At the PBE0-D3(BJ)/SMD//B3LYP-D4 level, the aqueous cleavage of the Sn-O bond of Sn(CH3)(OH)2-OSn(OH)2CH3 (a cluster model of a tin-oxo resist) by acetic acid (3 extra explicit H2O, [etchant] = 1 M, incoming ligand coordinates to the metal first) (remark: this method missed its lab check; includes the metal's uptake of water; the metal may hold too few waters; forms with a further bridge, which can be much lower, were left out) shows a ΔG(separated reactants → reactant complex) at 25 °C of -8.1 kJ/mol, a G_rel of the intermediate after coordination of a new non-water ligand to the metal and before bond cleavage (25 °C, reference: separated reactants) of -23.5 kJ/mol and a Gibbs free energy of the product complex relative to the separated reactants at 25 °C of -9.4 kJ/mol.

At the RPBE//rev-vdW-DF2 level, SiF2 on the (0001) surface of ruthenium (remark: the same calculation in rev-vdW-DF2 missed its lab check on binding energies) shows a harmonic free energy of adsorption at 10 Pa and 200 °C of -0.98 eV, a harmonic free energy of adsorption at 10 Pa and 300 °C of -0.73 eV and a harmonic free energy of adsorption at 10 Pa and 400 °C of -0.49 eV.

At the PBE0-D3(BJ) level, the gas-phase reaction ZnHBr → Zn + HBr (remark: not checked against measurements) shows a reaction enthalpy at 298 K of 131.1 kJ/mol and an entropy of reaction at 298 K and 1 bar of 104 J/(mol K).

At the DFT-HSE06 level, a vacant Si site near the boundary between Si3N4 and a Si(001) substrate (9.3 Å into the Si from interface 2, at a site bonded to 4 Si) (remark: one site in one model) shows a total spin moment in charge state -2 of 0.00 μ_B and a minimum Si–Si distance across the vacancy (q = -2) of 2.60 Å.

At the rev-vdW-DF2 level, adsorbed OSiO on Al-terminated RuAl(100) shows a minimum bond length from adsorbed-species oxygen to surface aluminum of 1.77 Å and an O-Si bond length of the adsorbed species of 1.66 Å.

According to LAK on r²SCAN geometries, the metal with the most spin at an O vacancy (charge +1) in amorphous In-Ga-Zn oxide (In:Ga:Zn = 5:1:3) (remark: not checked against measurements; a learned potential made the glass; the isotropic part lacks core polarization; such forms are almost never the stable ones; most sites may ionize in a larger cell; some sites aren't minima in HSE06; some sites ionize in HSE06) has an isotropic ¹¹⁵In hyperfine coupling (mean over 7 sites where that is In) of 2489 MHz, a minimum isotropic ¹¹⁵In hyperfine coupling constant among 7 sites where that atom is In of 755 MHz, a maximum isotropic ¹¹⁵In hyperfine coupling constant among 7 sites where that atom is In of 4137 MHz, a scatter (1σ) of the isotropic ¹¹⁵In hyperfine coupling (over 7 sites where that is In) of 1359 MHz, an isotropic ¹¹⁵In hyperfine coupling (mean over the 4 sites where it's bonded to 4 O) of 2633 MHz and an isotropic ¹¹⁵In hyperfine coupling (mean over the 3 sites where it's bonded to 5 O) of 2297 MHz.

According to harmonic transition-state theory on optB88-vdW//rev-vdW-DF2, the reaction Al(N(CH3)2)3* + Ni(tmeda)Cl2* → Al(N(CH3)2)3Cl* + Ni(tmeda)Cl* on Al/Ni-terminated NiAl(110) (tmeda: tetramethylethylenediamine) (remark: the same calculation in rev-vdW-DF2 missed its lab check on barriers; only an estimate, as no saddle converged) has a base-10 logarithm of the per-site forward rate constant in s⁻¹ at 200 °C and unit coverages of 8.3, a base-10 logarithm of the per-site forward rate constant in s⁻¹ at 300 °C and unit coverages of 9.0, a base-10 logarithm of the per-site forward rate constant in s⁻¹ at 400 °C and unit coverages of 9.4 and a lg(k_rev/s⁻¹) at 300 °C, site-normalised, unit coverages of 4.2.

At the r²SCAN+rVV10 level, a single Pd adatom on bare GaN(10-10) shows a nearest-neighbour distance to N at the preferred adsorption site of 2.06 Å, an adsorption height at the most stable site, measured from the clean surface's topmost atom of 1.62 Å, a Bader charge at the lowest-energy site of 0.01 e and an adatom local spin magnetic moment, magnitude, by Hirshfeld analysis at the energetically most favorable site of 0.00 μ_B.

According to ωB97X-D3(BJ), gaseous Zn(CH3)I has a total dipole moment of 2.06 D.

According to RPBE//rev-vdW-DF2, the reaction Al(C2H5)(Cp)* → Al(C2H5)* + (Cp)* on Al-terminated γ-TiAl(110) (remark: this method puts whole depositions too far uphill) has a ΔEr (each adsorbed species calculated separately) of -0.42 eV.

At the HISS level, amorphous InGaZnO4 with one O atom replaced by N (EF = E_CBM, chemical potentials from ½N2 and ½O2, O site with bonds of 1.97 Å to Zn, 2.01 Å to Ga, and 2.11 and 2.54 Å to In before substitution) (remark: a learned potential made the glass; not checked against measurements, and a related check on crystals missed; a single hole may be bound too weakly; one site in one model) shows a formation energy at charge 0 of 4.88 eV.

According to RPBE//rev-vdW-DF2, the reaction Nb(N(CH3)2)* → Nb* + N(CH3)2* on Si-terminated NbSi2(10-12) (remark: this method puts whole depositions too far uphill; the surface itself rearranges) has a ΔEr (each adsorbed species calculated separately) of 0.62 eV.

According to ωB97M-V without VV10//ωB97X-D3(BJ), gaseous SiMe3(nBu) (name: butyltrimethylsilane) (remark: not checked against measurements) has an electronic contribution to the mean static polarizability of 17.2 Å³.

According to PBE0-D3(BJ)//ωB97X-D3(BJ), gaseous AlCl2(dmae) (name: dichloro(2-dimethylaminoethoxo)aluminium) (remark: not checked against measurements; the ion is at best metastable; a dipole-bound anion wouldn't show in this basis) has an EA_ad of -0.31 eV.

At the B2GP-PLYP-D3(BJ)//ωB97X-D3(BJ) level, the PtO + F⁺ + 2e⁻ channel in the electron ionization of gas-phase PtOF (remark: not checked against measurements; a ground state's spin is unsure) shows a thermochemical onset at 0 K of 21.05 eV.

At the B2GP-PLYP-D3(BJ)//ωB97X-D3(BJ) level, the gas-phase dissociation BMe(NMe3) → BMe + NMe3 (remark: not checked against measurements) shows a 0 K bond dissociation energy of 0.54 eV.

According to r²SCAN+rVV10 on rescaled rev-vdW-DF2 geometries, outward diffusion of H at the Al/Rh-terminated RhAl(110) surface (1.3 H atoms/nm², from its most stable site up to 2.15 Å deep to that on the surface) (remark: not checked against measurements) has an overall energy barrier without zero-point correction of 0.01 eV.

According to RPBE at r²SCAN's lattice, a B substitutional on Si complexed with a B substitutional on Si in α-quartz silicon(IV) oxide (charge -1, C1 symmetry, local vibrational mode: the 2nd highest of 3, shared by the defect's B and B, in a phonon gap) (remark: its lab check passed, but had no case like this; may lie within the host's longitudinal optical band) has a harmonic vibrational frequency of 871 cm^-1.

According to r²SCAN+rVV10 with PBEsol's Born charges and ε∞, perovskite CaTiO3 with 6 Hf for Ti in 8 formula units (one quasi-random cell, stress-free, space group P1, pseudocubic axes a ≤ b ≤ c, single domain at 0 K and fixed strain) (remark: not checked against measurements; the cell is polar, so this may be a frozen ferroelectric's response; r2SCAN+rVV10 overestimates undoped CaTiO3's permittivity) has a large-signal permittivity along a over ±1 MV/cm of 46.7, a P_ind along a at 1 MV/cm of 4.05 μC/cm² and an energy storage density at 1 MV/cm along the a axis of 2.01 J/cm³.

According to r²SCAN+rVV10, a free-standing (011) film of 8 cation layers cut from polar orthorhombic (Pca21) ZrO2 (polar axis c, with 1 × (F⁻ added on the positive face and H⁺ added on the negative face) per 38 Å² cell) (remark: not checked against measurements; sensitive to the arrangement of H; the k-mesh can miss a band edge) has an electron affinity (EA) based on the bulk conduction band edge, on the face with positive polarisation charge of 4.11 eV and an EA (bulk band edge, negative polar face) of 1.73 eV.

At the B2GP-PLYP-D3(BJ)//ωB97X-D3(BJ) level, the gas-phase dissociative ionization e⁻ + CF3SF5 → SF5CF2⁺ + F + 2 e⁻ (parent molecule: trifluoromethylsulfur pentafluoride) (remark: not checked against measurements) shows a thermochemical onset at 0 K of 14.24 eV.

According to RPBE//rev-vdW-DF2, the elementary step CH3NH* → CH2NH* + H* on β-Mo2N(001) (Mo/N termination) (remark: not checked against measurements) has a ΔEr (each adsorbed species calculated separately) of -0.06 eV.

According to ωB97M-V without VV10//ωB97X-D3(BJ), gaseous Zr(NH2)2(NMe2) (name: diamido(dimethylamido)zirconium) (remark: not checked against measurements) has an electronic contribution to the mean static polarizability of 16.7 Å³.

At the PBEsol on HSE06 geometries level, As on N's site in beta-Si3N4 (space group P63/m) (charge -1, spin 1/2, on the N site with 3 Si at a mean 1.74 Å, about C1 symmetry, nucleus: Si with 4 N at 1.71 to 1.74 Å, 3.2 Å from the atom with the most spin) (remark: this charge is never the stable one; the isotropic part lacks core polarization) shows a ²⁹Si a_iso of -122 MHz and an axial component b of the ²⁹Si hyperfine tensor (A∥ = a + 2b) of -6.51 MHz.

At the RPBE//r²SCAN+rVV10 level, the reaction HBr(g) → Br(surface) + 1/2 H2(g) on originally adsorbate-free Si(100) with buckled dimer rows in p(2×2) order, with 8.5 Br nm⁻² added by adsorption (1.18 nm² supercell) (remark: r2SCAN+rVV10 missed its lab check on metals; a rebuilt layer, which a real surface needn't reach) shows an average reaction energy from zero to this coverage of -0.99 eV.

At the DFT-PBEsol level, the band of the Ge-H stretch of GeH bonded to Ge and two Si (mixed with the Ge-H stretch of GeH bonded to two Ge and Si; 2 modes per cell) on Si0.5Ge0.5(100), with OH on each dimer's Si and H on its Ge, on alternate sides of the row (1.2 nm² surface cell) (remark: not checked against measurements; one random arrangement of the alloy) shows an IR band intensity per simulation cell (electric field along the surface normal) of 29 km/mol.

At the HSE06 on r²SCAN geometries level, an O atom (bonded to 3 In and 1 Ga; 3.05 Å from the defect) at an O vacancy holding one H (charge +1; as H on metal; the missing O was bonded to 2 In and 1 Ga; nearest metals In at 1.9 Å, In at 2.1 Å, Ga at 2.6 Å, Ga at 3.1 Å and Ga at 3.3 Å) in amorphous indium-gallium oxide (2:1 In:Ga) (remark: such values missed their lab check; a learned potential made the glass) shows an electric quadrupole coupling constant C_Q of the O-17 nucleus of -2.40 MHz.

At the ωB97M-V/SMD//B3LYP-D4 level, the aqueous cleavage of the Ge-O bond of Ge(OH)3-OSiH3 (a cluster model of SiGe's oxide) by two HF (associative mechanism, 3 additional explicit waters, preformed etchant complex at 1 mol/L) (remark: this method missed its lab check) shows a reactant complex (RC) electronic energy relative to infinitely separated reactants of -39.7 kJ/mol, an electronic energy of the first saddle point (Ge–F bond making with H transfer) relative to the separated-reactant asymptote of -34.9 kJ/mol, an electronic energy of intermediate 1 (adduct) referenced to the infinitely separated reactants of -55.8 kJ/mol, an electronic energy change from the isolated reactants to transition state 2 (2 transfers of hydrogen) of -46.6 kJ/mol, a ΔE_elec of INT2 (adduct) vs. separated reactants of -71.4 kJ/mol and an electronic energy of the third transition state relative to the separated reactants (Ge-F forms and H transfer) of -36.9 kJ/mol.

At the B2GP-PLYP-D3(BJ)//ωB97X-D3(BJ) level, gaseous La(OH) (name: hydroxolanthanum) shows an electronic energy of the triplet state with respect to the singlet state of 0.30 eV.

According to r²SCAN+rVV10, Fe-doped tetragonal (P42/nmc) Hf0.5Zr0.5O2 with Fe on 18.8% of cation sites and compensating vacancies on 4.69% of O sites (zero external stress, random alloy modelled by one Hf13Zr13Fe6O61 SQS) (remark: this method missed its lab check; the tetragonal cell is distorted, and is tetragonal only on average) has a mean strain-clamped static permittivity, electronic plus ionic of 28.7, a smallest principal component of the clamped static dielectric tensor of 22.3, an intermediate principal value of the clamped static dielectric tensor of 28.1 and a largest principal static relative permittivity ε^S of 35.7.

According to optB88-vdW//rev-vdW-DF2, Rh(111)-adsorbed Rh(CH3C(O)CHC(CH2)O)(C2H4)2 (remark: the same calculation in rev-vdW-DF2 missed its lab check) has a formation energy relative to Rh(s), CH4(g), H2O(g) and H2(g) of 7.59 eV.

At the DFT-r2SCAN level, Fe_Ag at the ISF on the (111) plane in metallic silver (space group Fm-3m) (remark: not checked against measurements; an electronic state is unsure) shows an E_seg at the site nearest the fault plane, negative for binding of 0.020 eV and a ΔE_seg (most favorable site near the fault, negative = segregation favored) of -0.002 eV.